the fcc Au(100)/orthorhombic CaZrO3(010) interface was studied in r2SCAN+rVV10, where its shortest film–substrate distance equals 2.33 Å and its potential step due to the interface dipole equals 1.06 eV. P3121 BiPO4(10-10) on P2/c MgWO4(11-1) was studied in r2SCAN+rVV10, where its shortest film–substrate distance equals 2.01 Å. the cubic TaIr3(100)/cubic SrO(100) interface was studied in r2SCAN+rVV10, where its shortest film–substrate distance equals 2.04 Å and its potential step due to the interface dipole equals 4.90 eV. Within r2SCAN+rVV10, the tetragonal VNi3(001)/tetragonal Ba2OTe(001) interface is found to have a shortest film–substrate distance of 2.75 Å and a potential step due to the interface dipole of 2.32 eV.